Formula, Space group, Theory, a-axis lattice constant [Å], c-axis lattice parameter [Å], Theoretical density [g/cm^3], Average nearest-neighbor distance ⟨dNN⟩ [Å], min. internuclear distance [Å]
ScTi2Ru3, P4/mmm, r2SCAN, 3.096, 9.403, 8.176, 2.661, 2.627